DFT results

With r2SCAN with HSE06 band edges, we obtain for Sb_Sn in hexagonal Er3CuSnS7 (space group P63) (under the most favorable growth conditions for the defect) a formation energy (charge +1, Fermi level at VBM) of -0.27 eV, a formation energy (charge 0, Fermi level at VBM) of 0.97 eV and a formation energy (charge -1, Fermi level at VBM) of 2.35 eV. Calculations on V_Sc in rhombohedral Sc2(CN2)3 (space group R-3c) with r2SCAN with HSE06 band edges yield a zero-phonon energy for electron capture at a centre of charge -2 of 2.67 eV, a lattice relaxation energy for electron capture by the -2 charge state of 0.91 eV, an average vibrational quantum for electron capture by a centre of charge -2 of 71 meV, a lower bound on the electron–phonon coupling strength (Huang–Rhys S) for electron capture at defect charge -2 of 12.7, a classical barrier for nonradiative electron capture in the -2 charge state of 0.86 eV and a free-to-bound emission peak (radiative electron capture, initial q = -2) of 1.77 eV. With r²SCAN, we obtain for O on N's site next to interstitial O in beta-Si3N4 (space group P63/m) an association energy ((O_N–O_i)⁰ from O_N⁺ + O_i⁻, positive if bound) of 2.26 eV. With HSE06, we obtain for N on O's site next to interstitial H in cubic Y2O3 (space group Ia-3) (remark: the host may rearrange around N_O–H_i(+5); N_O–H_i(+5) may not be converged; shallow levels aren't counted) a highest thermodynamically stable charge state of 5 e. Calculations on the (11-20) facet of trigonal MgAl2O4 (space group P3m1) (terminated by a half layer of AlO2, with MgAlO2 beneath) with r²SCAN yield an occupied surface-state energy relative to the VBM of 0.72 eV, an onset of empty surface states below the bulk CB edge of 1.61 eV and an isotropic part of the surface stress tensor (positive for tension) of 0.9 N/m. With r²SCAN, we obtain for the Ca_Ga-In_Ga associate in monoclinic Ga2O3 an association energy ((Ca_Ga–In_Ga)⁰ from Ca_Ga⁰ + In_Ga⁰, positive if bound) of 0.01 eV and an association energy ((Ca_Ga–In_Ga)⁻ from Ca_Ga⁻ + In_Ga⁰, positive if bound) of 0.02 eV. With HSE06, we obtain for the (11-20) facet of rhombohedral ZnGaAsS (space group R3m) (ZnGaAsS-terminated, with ZnGaAsS beneath, from the bulk band edges) a CBM depth below vacuum of 3.61 eV. With r²SCAN, we obtain for F on O's site next to interstitial F in InGaZnO4 (space group P2/m) (an ordered alloy) a (+/0) donor level above the valence band of -0.13 eV. Calculations on a configurationally random alloy of (Nb0.25Ti0.75)2AlC (space group P63/mmc) with r²SCAN yield an alloy formation energy relative to the end members of -10.2 meV atom⁻¹, an interaction parameter of mixing Ω_mix of -0.109 eV per shared site, a ρ of 4.66 g/cm^3 and a relative excess volume V^E/V_Vegard of -0.1 %. With HSE06, we obtain for the Ba_Hf-N_O associate in monoclinic HfO2 (remark: Ba_Hf–N_O(+4) may not be converged; the host may rearrange around Ba_Hf–N_O(+4); the host may rearrange around Ba_Hf(+1); a lower state of Ba_Hf(+1) may be missing; the host may rearrange around N_O(+6); N_O(+6) may not be converged) an association energy (Fermi level at the host's own trapped hole's level, positive if bound) of 0.90 eV. Calculations on the (103) facet of tetragonal Mn3Ge5 (space group P-4n2) (Ge-terminated, with Ge and Ge beneath) with r²SCAN yield an averaged surface energy E_surf of 0.88 J m⁻² and a mean direction-averaged surface stress (tensile positive) of 0.4 N/m. Calculations on Mg on Na's site in CsNaTe (space group P4/nmm) with HSE06 (remark: further charges may be stable) yield a (+/0) donor level above the valence band of 2.84 eV and a (+/0) donor level below the conduction band of 0.06 eV.